DFT results

an adlayer of tmeda on Al-terminated NiAl(100), 1.49 nm² cell, tmeda: tetramethylethylenediamine by r2SCAN+rVV10//rev-vdW-DF2 (remark: not checked against measurements) => mean adsorption energy per adsorbate (negative if bound) (0.7 per nm²) -1.96 eV, mean adsorption energy per adsorbate (negative if bound) (1.3 per nm²) -1.82 eV, mean adsorption energy per adsorbate (negative if bound) (2.7 per nm²) -1.27 eV